Computed values

1. PbTiGeO5 in C2/c: TPSSh calculated Eg (direct) 2.788 eV
2. SrHOCl in P63mc, +2.25% biaxial strain in the (11-20) plane, other dimensions held: sX-LDA calculated energy band gap 5.80 eV
3. Al3Ga5Se7S in P3m1, at 1 GPa: DSH calculated energy band gap 1.95 eV
4. CsKSn2As2 in P3m1: HSEsol calculated Eg (direct) 0.637 eV, directional harmonic mean hole mass ⟨1/mh*⟩⁻¹ 0.292 m_e
5. Pb3Au2 in P6_3/mmc: HSE06 (remark: without LO-TO splitting) maximum zone-center phonon frequency (no LO-TO splitting) 103 1/cm
6. AlCu2Ca in R-3m: vdW-DF3-opt2 (remark: without LO-TO splitting) maximum zone-center phonon frequency (no LO-TO splitting) 334 1/cm
7. NiSc3 in Cmcm, -1.5% biaxial strain in the (001) plane: r²SCAN calculated energy band gap 0.00 eV
8. Cu8Ti3 in C2/m: GGA-PBEsol average volume per atom 12.6 A^3/atom
9. Zn7Zr6 in R-3m: r²SCAN (remark: doubtful: two programs disagree under PBEsol) length of lattice vector c 28.61 Å
10. NiAs-type aluminum phosphide in P6_3/mmc, -2.25% biaxial strain in the (11-20) plane: WC D(E) averaged from about 0.2 eV below to about 0.2 eV above EF 0.134 states/eV per atom
11. NaLa2TaO6 in P21/c: GGA-PBEsol average volume per atom 13.7 A^3/atom
12. Cu4RhTa in F-43m: r²SCAN a 6.707 Å, density 11.85 g/cm³, mean nearest-neighbor separation 2.503 Å
13. Cu4Sc3 in I4/mmm: HSE06 magnetization M 0.14 μB/atom
14. C8H18N2Se4 in C2/m: HSE06+D3 calculated energy band gap 2.34 eV
15. MgInF5 in Immm: GGA-PBEsol heat of formation -2.88 eV atom⁻¹
16. zirconium disulfide in R-3m: PBEsol0 calculated Eg (direct) 3.046 eV
17. Fe3LaSr2O9 in P-3m1, -0.5% biaxial strain in the (0001) plane: HSE06 magnetization M 0.87 μB/atom
18. PtMn7 in P-6m2: PBEsol+DMFT largest lasting magnetic moment of any d shell in the paramagnetic regime 0.702 Bohr magnetons, largest instantaneous d-electron local moment 2.204 Bohr magnetons, quasiparticle mass enhancement 1/Z 1.602
19. In3Ga4BP8 in P3m1: GGA-PBEsol average volume per atom 20.9 A^3/atom
20. Al4NAs2Sb in R3m: r²SCAN average volume per atom 21.0 A^3/atom
21. ordered GaI0.5Br0.5 in C2/m: GW (G0W0@PBEsol) calculated Eg (direct) 1.167 eV
22. ordered Hg0.5Zn0.5O in R-3m, -1.6% biaxial strain in the (10-10) plane: GGA-PBEsol (remark: doubtful: a label or description may not fit the structure that was computed) average volume per atom 13.0 A^3/atom
23. Sn2WS2Se4 in P3m1, at 3 GPa: LDA calculated energy band gap 0.00 eV
24. Ti2ZrS2Se4 in P3m1: OFR2 D(E) averaged from about 0.2 eV below to about 0.2 eV above EF 0.284 states/eV per atom